DFT results

Calculations on a carbon-on-boron substitution (CB) in h-boron nitride (at the measured lattice, charge 0, spin 1/2, about C3v symmetry, nucleus: B with 3 N at 1.44 to 1.45 Å, 3.54 Å from the atom with the most spin, mean of 3 alike) with PBEsol on HSE06 geometries yield an isotropic component of the boron-11 hyperfine interaction of 0.04 MHz, a ¹¹B anisotropic hyperfine constant b (A∥ = a + 2b) of 0.48 MHz, a boron-11 quadrupole coupling constant (QCC) of 3.44 MHz and a Voronoi atomic spin population ρ of 0.002 electrons.
Calculations on an antiparallel bilayer of WSe2 midway between AbA BaB and AbA CbC stacking (sites lettered from the bottom, anions in capitals) with r²SCAN+rVV10 (remark: not checked against measurements) yield a stacking energy relative to AbA BaB of 23.64 meV per unit cell and an interlayer separation measured between the facing planes of atoms of 3.410 Å.
Calculations on Al on Si's site at the extrinsic stacking fault on (111) in Si (Fd-3m) (charge 0, with its carrier, as in a heavily doped crystal) with r²SCAN (VASP) yield a V$_{rel}$ (far from the fault) of 5.3 Å^3.
With rev-vdW-DF2//r²SCAN+rVV10, we obtain for MoO2Cl2 adsorbed on a full inhibitor layer of hexanethiol (bound by HexSH → C6H13* + S* + ½ H2; 2.6 per nm²), less one molecule per cell, on bare Mo(110) surface (1.54 nm² cell) (remark: not checked against measurements; the inhibitors move aside, over an unknown barrier) an E$_{ads}$ of the molecule (negative = bound) of -4.15 eV.
With PBE0-D3(BJ)//ωB97X-D3(BJ), we obtain for the gas-phase dissociative electron attachment e⁻ + SnEt2Cl → SnEt2⁻ + Cl (remark: not checked against measurements) a thermochemical threshold E$_{th}$(0 K) of 2.30 eV.
With LAK on r²SCAN geometries, we obtain for a Zn atom (bonded to 4 O at 1.96 to 2.06 Å) in amorphous In-Ga-Zn oxide (In:Ga:Zn = 1:1:2) (defect-free, quenched sample 3) (remark: such values missed their lab check; a learned potential made the glass) a ⁶⁷Zn quadrupole coupling C_Q (eQV_zz/h) of 12.1 MHz.
Calculations on gaseous AlMe2(nBu) (name: butyldimethylaluminium) with binary-encounter-Bethe (BEB) theory on Hartree-Fock orbitals with an ωB97M-V threshold (remark: not checked against measurements) yield a total electron-impact ionization cross section at 70 eV of 19.8 Å², a total electron-impact ionization cross section at 100 eV of 19.1 Å², a total electron-impact ionization cross section at 200 eV of 14.9 Å², a total electron-impact ionization cross section at 500 eV of 8.57 Å² and a total electron-impact ionization cross section at 1000 eV of 5.16 Å².
Calculations on CO$_{2}$ on hydroxylated rutile SnO$_{2}$(110) (4.7 terminal OH, 4.7 bridging OH per nm²) (coverage 0.78 per nm², intact) with r²SCAN+rVV10 yield a surface distortion energy of 0.03 eV, a ΔE$_{def}$ of the adsorbate of 0.00 eV, an interaction energy of adsorbate and substrate frozen in their adsorbed geometries of -0.35 eV, a dispersion component of the adsorption energy from the nonlocal correlation functional of -0.16 eV, a change in zero-point vibrational energy on adsorption of 0.02 eV and a highest-frequency harmonic mode of the adsorbate of 2404 cm-1.
Calculations on interstitial Ag in monoclinic HfO2 (P21/c) (net spin 0 μB at charge +1 and 1 μB at charge 0) with HISS (remark: one charge is never the lowest (negative U); such values missed their lab check) yield a vertical defect-to-conduction-band transition energy, initial charge 0 of 1.98 eV.
With DFT-r2SCAN, we obtain for a Zn atom (bonded to 4 O; 3.92 Å from the defect) at an O vacancy holding two H (charge +2; as one H on metal and a hydroxyl; the missing O was bonded to 3 In; nearest metals In at 2.1 Å, In at 2.2 Å, In at 2.9 Å, Zn at 3.5 Å and In at 3.6 Å) in amorphous InZnO_x (In/Zn = 1/5) (remark: such values missed their lab check; a learned potential made the glass) a ⁶⁷Zn quadrupole coupling C_Q (eQV_zz/h) of 25.0 MHz and a quadrupolar asymmetry of 0.78.
Calculations on a neutral Co atom interacting with a neutral Hg atom in vacuum (lowest electronic state found, relative to the separate atoms) with scalar-relativistic Hartree-Fock (remark: not checked against measurements) yield an interaction energy at a separation of 0.35 Å of 7685.5 eV, an interaction energy at a separation of 0.4 Å of 5225.9 eV, an interaction energy at a separation of 0.45 Å of 3683.0 eV, an interaction energy at a separation of 0.5 Å of 2661.3 eV, an interaction energy at a separation of 0.6 Å of 1422.4 eV and an interaction energy at a separation of 0.7 Å of 784.4 eV.
Calculations on Sc5Sn3 (P63/mcm) (r2SCAN structure) with LAK yield an areal ballistic conductance for transport normal to the (0001) plane of 0.218 ×10¹⁵ S/m², an areal ballistic conductance for transport normal to the (10$\bar{1}$0) plane of 0.208 ×10¹⁵ S/m², an areal ballistic conductance for transport normal to the (11$\bar{2}$0) plane of 0.207 ×10¹⁵ S/m² and an areal ballistic conductance for transport normal to the (10$\bar{1}$1) plane of 0.218 ×10¹⁵ S/m².
With B2GP-PLYP-D3(BJ)//ωB97X-D3(BJ), we obtain for gaseous CdBr (name: cadmium monobromide) (remark: not checked against measurements) a first vertical ionization energy of 8.51 eV, an adiabatic IP of 8.45 eV, a vertical electron affinity of 2.10 eV, an adiabatic electron affinity of 2.39 eV and a vertical detachment energy of the anion of 2.70 eV.
With r²SCAN+rVV10, we obtain for bulk fcc Au (stress-free) (remark: not checked against measurements) a lattice constant a of 4.112 Å.
Calculations on nickel at an interstitial site (Ni$_\text{i}$) in α-aluminium oxide (charge 0, atom: Al with 5 O at 1.77 to 2.05 Å and 1 Ni at 2.15 Å, 2.2 Å from the defect) with HSE06 ΔSCF on r²SCAN geometries (remark: such values missed their lab check, which had only other elements) yield an E$_{B}$(Al 2p) − E$_{B}$(Al 2p, perfect crystal) of -0.52 eV.
With HSE06 on r²SCAN geometries, we obtain for a Ga atom (neighbours O at 1.86, 1.95, 2.04 and 2.20 Å; nearest metal In at 2.90 Å; 1.87 Å from the defect) with the most spin in its sphere at an O vacancy holding one H (charge 0; as H on metal; the missing O was bonded to 2 In and 1 Ga; nearest metals In at 1.8 Å, Ga at 1.9 Å, In at 2.4 Å, Ga at 3.2 Å and Ga at 3.3 Å) in amorphous InGaO_x (In/Ga = 1/2) (remark: a learned potential made the glass; it may ionize in a larger cell; this form is never the stable one in HSE06) a s-projected atomic spin population (PAW sphere) of 0.134 electrons, an atomic p spin population (PAW sphere) of 0.086 electrons and a d spin density integrated over the atom's PAW sphere of 0.005 electrons.
Calculations on a cadmium-on-gallium substitution (CdGa) in gallium(III) nitride (net spin 1 μB at charge 0 and 0 μB at charge -1) with DD-r²SCAN + one-dimensional multiphonon theory with HSE06 coupling (remark: from an extrapolated curve; near or past the s-wave limit, so it only shows fast capture; such values missed their lab check badly, and real capture can be far faster) yield a hole capture cross section by direct multiphonon emission at 300 K for the defect in charge state -1 of 2e-13 cm².
Calculations on H interstitial inside the layer of free-standing monolayer 2H-WS$_{2}$ with dielectric-dependent range-separated hybrid r²SCAN yield a lowest-energy charge state for a mid-gap Fermi level of 1 e, a highest accessible stable charge state q of 1 e and a minimum stable charge state of -1 e.
With PBE0-D3(BJ)//ωB97X-D3(BJ), we obtain for gaseous RuI3 (name: ruthenium triiodide) (remark: not checked against measurements) a first vertical ionization energy of 8.30 eV and an adiabatic electron affinity of 3.64 eV.
With ωB97M-V//ωB97X-D3(BJ), we obtain for the gas-phase electron–PbS$_{2}$ collision process yielding the PbS⁺ fragment ion, a neutral S atom and 2 free electrons (remark: not checked against measurements) a thermochemical threshold E$_{th}$(0 K) of 10.52 eV.
Calculations on Br on As's site in zinc-blende GaAs (charge +2, no free-carrier scattering, 1e20 defects/cm³) with r²SCAN + T-matrix and Boltzmann transport (remark: this method missed its lab check on dopants that give free carriers; the defect's scattering is probably a little low) yield an average rate of phonon scattering by defects at 0.5 THz from bond-stiffness changes alone of 0.053 ns⁻¹, an average rate of phonon scattering by defects at 1 THz from bond-stiffness changes alone of 1.1 ns⁻¹, an average rate of phonon scattering by defects at 1.5 THz from bond-stiffness changes alone of 9.4 ns⁻¹, an average rate of phonon scattering by defects at 2 THz from bond-stiffness changes alone of 38 ns⁻¹, an average rate of phonon scattering by defects at 3 THz from bond-stiffness changes alone of 66 ns⁻¹ and an average rate of phonon scattering by defects at 4 THz from bond-stiffness changes alone of 91 ns⁻¹.
Calculations on Al3Sc-on-Al3Sc(111) thermal ALD (Al/Sc-terminated starting surface, ScCl3 pulse, then AlCl3 pulse, then H2 pulse) (doses: 10 Pa for 2 s then 100 Pa for 10 s then 100 Pa for 10 s, with 5 s purges) with a mean-field microkinetic model on rev-vdW-DF2 (worse than guessing on published processes) (remark: this model missed its lab check; saturation is unsure, as dense layers rebuild the surface; no growth of Al3Sc, with solid ScCl3 favoured; that may be false, as this functional puts deposition too far uphill; growth may be false, as a reactant would probably just condense) yield a net Al gain per ALD cycle at a substrate temperature of 100 °C of 0.00 atoms/nm², a net Sc gain per ALD cycle at a substrate temperature of 100 °C of 0.00 atoms/nm², a net Al gain per ALD cycle at a substrate temperature of 200 °C of -0.016 atoms/nm² and a net Sc gain per ALD cycle at a substrate temperature of 200 °C of -0.0052 atoms/nm².
Calculations on gaseous BiMe2 (name: dimethylbismuth) with binary-encounter-Bethe (BEB) theory on Hartree-Fock orbitals with an ωB97M-V threshold (remark: not checked against measurements) yield a peak electron-impact total ionization cross section (TICS) of 11.4 Å² and an electron energy at the peak of the ionisation cross section of 60 eV.
With r²SCAN with HSE06 band edges, we obtain for Co on C's site in 4H-SiC (P63mc) (on the 2a site with 4 Si neighbours at a mean 1.89 Å, with the pure elements as reservoirs) (remark: not checked against measurements) a formation energy with the Fermi level at midgap of 4.56 eV and a defect charge state q (E$_{F}$ at midgap) of 1 e.